First-principles data

orthorhombic ZrPt$_{6}$Zn$_{5}$ [Cmmm] | HSE | theoretical band gap: 0.0 eV
orthorhombic Zr$_{2}$CoNiSb$_{2}$ [Fdd2], platinum-for-cobalt substitution, substituted fraction x = 1/4 | AM05 (remark: doubtful: it includes the strain energy of another functional's geometry) | substitution energy E$_{sub}$: 0.2 eV